Simulation summary

sapphire (Al2O3), v_{O}-N_{O}, M_tot = 0 μ_B at q = +3, M_tot = 1 μ_B at q = +2, metastable state at q = +2 by HISS (remark: it has rearranged away from the named sites; a lower electronic state was found; one vibration describes it poorly; such barriers missed their lab check, and real ones can be far lower) => classical capture barrier from the configuration-coordinate curves (hole capture at charge +2) 0.69 eV, Marcus capture barrier (hole capture at charge +2) 0.31 eV